DFT results

orthorhombic BaAg<sub>8</sub> (Cmmm), (130) surface plane / r2SCAN / workfunction: 3.1 eV
tetragonal Ti<sub>2</sub>VWC<sub>4</sub> (I-4m2), (100) surface plane / r2SCAN / workfunction: 3.9 eV
Na5Sb (Pmmn), (111) surface / r2SCAN / workfunction: 2.4 eV
cubic PdIn (Pm-3m), (111) surface plane / r2SCAN / workfunction: 4.4 eV
cubic HfPt<sub>2</sub> (Fm-3m), (331) surface plane / r2SCAN / workfunction: 4.7 eV
monoclinic InZr<sub>2</sub>Se<sub>4</sub> (P2/m), (001) surface plane / r2SCAN+rVV10 / workfunction: 3.9 eV
V3MoN4 (P63/mmc), (10-12) surface / r2SCAN / workfunction: 4.3 eV
Re₂GaAlSi₂ (110) surface (#99) / r2SCAN / workfunction: 4.4 eV
tetragonal TaMo<sub>8</sub>Fe (P4/m), (121) surface plane / r2SCAN / workfunction: 4.6 eV
tetragonal ZrNi<sub>2</sub>B<sub>2</sub>C (I4/mmm), (101) surface plane, spin-paired calculation / r2SCAN / workfunction: 3.2 eV
tetragonal Ti<sub>5</sub>Sn<sub>2</sub>H<sub>8</sub> (P4/mmm), (001) surface plane / r2SCAN / workfunction: 4.9 eV
tetragonal TiNiPd<sub>2</sub> (P4/mmm), (212) surface plane, spin-paired calculation / r2SCAN / workfunction: 4.4 eV